First-principles data

Crystal; Symmetry; Case; Method; Remark; Result
diamond cubic Si; Fd-3m; In on Si's site next to In on Si's site, net spin 0 μB at charge 0 and 1 μB at charge -1; DFT-r2SCAN; such energies were too low in their lab check; "vertical emission energy if radiative (electron capture at charge 0) 0.06 eV; vertical photoionization energy (electron release from charge -1) 0.34 eV; vertical emission energy if radiative (hole capture at charge -1) 0.43 eV; vertical photoionization energy (hole release from charge 0) 0.72 eV"
hydroxylated α-Al2O3(0001) (15.3 bridging OH/nm²); -; "C atom (in C10H14IrO4; bonded to 3 H and C; C-C 1.50 Å; one of 2 alike) of the adsorbed product of the step O-H* + Ir(acac)3 → O-Ir(acac)2* + Hacac, areal coverage of 0.73 per square nanometer"; r²SCAN ΔSCF on r²SCAN+rVV10 geometries; "its lab check passed, but had no case like this; the product may have lower forms"; core-level C 1s binding energy (from the vacuum level of the adsorbate-free surface, calibrated to one measured line) 289.45 eV
non-crystalline Ga-Zn oxide of metal composition Ga:Zn = 2:1; -; "Zn atom (neighbours O at 1.95, 1.99 and 2.01 Å; H at 1.76 Å; nearest metal Ga at 3.00 Å; 1.76 Å from the defect) at an O vacancy holding one H (charge 0; as H on metal; the missing O was bonded to 2 Ga and 1 Zn; nearest metals Ga at 1.8 Å, Zn at 2.0 Å, Ga at 2.4 Å, Ga at 2.6 Å and Zn at 3.2 Å)"; DFT-r2SCAN; "a learned potential made the glass; it may ionize in a larger cell; this form is never the stable one in HSE06"; "net s spin on the atom (in its PAW sphere) 0.015 electrons; net p spin on the atom (in its PAW sphere) 0.018 electrons; net d spin on the atom (in its PAW sphere) 0.007 electrons"
initially bare W(110) after adding 14.2 F per nm²; -; one impact of a neutral 15 eV Ar atom, incident along the normal, aimed at a point 0.1 Å from the middle of the widest gap between the top atoms, on a line that passes 1.92 Å from F 1.6 Å above the top and 1.74 Å from F 1.2 Å above the top, slab at 0 K, at the moment of the greatest force on the projectile; r²SCAN+rVV10 on r²SCAN geometries; "not checked against measurements; one trajectory, not a mean"; potential energy (relative to the slab at rest and the projectile far away) 9.92 eV
the aqueous cleavage of the Si-N bond of Si(NHSiH3)F2-NHSiH3 (a cluster model of silicon nitride) by HF with HCl; -; 3 further explicit waters, etchant at 1 mol/L, its parts already together, associative path; LC-ωPBE-D3(BJ)/SMD//B3LYP-D4; "this method missed its lab check; ωB97M-V's Si-N barriers are far below those from measured etch rates"; "Gibbs energy barrier at 25 °C (largest rise from the reactants or any minimum reached first) 61.1 kJ/mol; log10 of the Eyring rate per bond in s⁻¹ (25 °C, 1 mol/L of preassociated etchant) 2.1"
W/o-HfO2/W stack in short circuit ((001)-oriented Pca2_1 film, (110)-oriented metal); -; 8 cation planes thick, bcc W strained to fit the film, abrupt single-domain model, polarization counted from cubic fluorite, with 1/2 O removed for each outermost cation at its top interface, at the top electrode; RPBE on r²SCAN+rVV10 geometries; "the same calculation in r2SCAN+rVV10 missed its lab check; includes any change in the interface's bonding"; change in the electron barrier on polarization switching (pointing away from the electrode minus toward it) 0.33 eV
Rh; Fm-3m; cleavage through a sheet of interstitial H in the (111) plane, 5.33 H per nm² or 1 per 3 primitive cells of the plane, neutral cell, cut between atomic planes 2.19 Å apart; PBEsol on rescaled r²SCAN geometries; "not checked against measurements; may be of another magnetic state"; "change in the rigid work of separation per H atom (from the pure crystal's) -0.72 eV; peak traction (in rigid separation, estimated at r2SCAN's peak opening) 34.4 GPa; relative change in the peak traction (from the pure crystal's, estimated at r2SCAN's peak opening) -9.6 %"
hexagonal BN; -; defect pair of a beryllium dopant on a boron site and a nitrogen-on-boron antisite defect, at the measured lattice, charge 0, spin 1/2, about Cs symmetry, nucleus: N with 1 N at 1.34 Å, 1 B at 1.45 Å and 1 Be at 1.59 Å, 1.34 Å from the atom with the most spin; PBEsol on HSE06 geometries; -; "isotropic ¹⁴N hyperfine coupling a -0.28 MHz; axial ¹⁴N hyperfine coupling b (A∥ = a + 2b) 8.77 MHz; quadrupole coupling eQVzz/h of ¹⁴N 5.04 MHz; net spin on the atom (in its Voronoi cell) 0.165 electrons"
the reaction Ru(CH3)Cp(CO)2* → Ru(cyclo[CCHCHCHCH])(CH3)(CO)2* + H* on Ru(0001) precovered with 7.5 CO per nm²; -; 1.59 nm² cell; harmonic transition-state theory on r²SCAN+rVV10//rev-vdW-DF2; "the same calculation in rev-vdW-DF2 missed its lab check on clean surfaces' barriers; may be too fast, as any rise to the separated fragments isn't counted"; "log10 of the forward rate constant in s⁻¹ (200 °C) 7.1; log10 of the forward rate constant in s⁻¹ (300 °C) 8.1; log10 of the forward rate constant in s⁻¹ (400 °C) 8.9; log10 of the reaction probability per collision from the gas (300 °C, if the layer doesn't block it) 0.0"
monoclinic HfO2; P21/c; Rh on Hf's site, charge +2, spin 3/2, about C1 symmetry, nucleus: O with 1 Rh at 1.90 Å and 2 Hf at 2.13 Å, 1.9 Å from the atom with the most spin; r²SCAN on HSE06 geometries; a lower, rearranged state exists; "quadrupole coupling eQVzz/h of ¹⁷O -5.95 MHz; net spin on the atom (in its Voronoi cell) 0.126 electrons"
lone Fe ad-atom directly on RuAl(110), with no layer in between; -; -; rev-vdW-DF2; -; "distance to the nearest Ru atom (at its lowest site) 2.32 Å; height above the clean surface's outermost atom (at its lowest site) 1.71 Å; Bader charge (at its lowest site) 0.04 e; magnitude of its Hirshfeld spin moment (at its lowest site) 3.06 μB"
rutile SnO2; P42/mnm, No. 136; bismuth dopant on a tin site, charge 0, spin 1/2, about D2h symmetry, nucleus: Bi with 6 O at 2.16 to 2.18 Å, part of the defect and with the most spin; r²SCAN on HSE06 geometries; the isotropic part lacks core polarization; "isotropic ²⁰⁹Bi hyperfine coupling a 28375 MHz; axial ²⁰⁹Bi hyperfine coupling b (A∥ = a + 2b) -5.61 MHz"
Mo(100) surface carrying 15.2 adsorbed hydrogen atoms per nm², with no termination before adsorption; -; reaction 1/2 H2(g) → H(surface), surface unit cell of 0.79 nm²; rev-vdW-DF2//r²SCAN+rVV10; "r2SCAN+rVV10 missed its lab check; r2SCAN+rVV10's magnetism here may be an artefact"; "mean reaction energy (from zero up to this coverage) -0.62 eV; mean reaction energy (from 10.1 per nm² up to this coverage) -0.60 eV"
free-standing Hf0.5Zr0.5O2 slab (parent phase: polar orthorhombic Pca21, orientation: (010), cation layers: 6); -; [001] polar axis, Hf and Zr on alternating atomic planes, NH3 adsorbed on both surfaces at 1 per 27 Å² each; HSE06 on r²SCAN+rVV10 geometries; "not checked against measurements; the bare film is only metastable; sensitive to the arrangement of H"; change in ionisation energy from the bare film (from the bulk band edge, mean of both faces) -2.09 eV
non-crystalline Ga-Zn oxide of metal composition Ga:Zn = 1:1; -; "Ga atom (bonded to 5 O; 2.30 Å from the defect) at interstitial H (charge +1; as a hydroxyl; nearest metals Zn at 2.3 Å, Ga at 2.3 Å, Zn at 2.4 Å, Ga at 2.6 Å and Ga at 2.6 Å)"; LAK on r²SCAN geometries; "such values missed their lab check; a learned potential made the glass"; quadrupole coupling C_Q of ⁷¹Ga 12.5 MHz
CHCC(ads) → CCC(ads) + H(ads) on Al/Cu-terminated θ-CuAl2(101); -; -; harmonic transition-state theory on r²SCAN+rVV10//rev-vdW-DF2; "the same calculation in rev-vdW-DF2 missed its lab check on barriers; the surface itself rearranges"; "log10 of the forward rate constant in s⁻¹ (200 °C) -3.6; log10 of the forward rate constant in s⁻¹ (300 °C) -0.6; log10 of the forward rate constant in s⁻¹ (400 °C) 1.4; log10 of the backward rate constant in s⁻¹ (300 °C, per site at unit coverages) 4.0"